Simulation summary

r2SCAN+rVV10 gives GaSi2Te6 in C2/c a mean Ga Bader volume of 18.2 Å³, a mean Si Bader volume of 16.0 Å³ and a mean Te Bader volume of 40.4 Å³.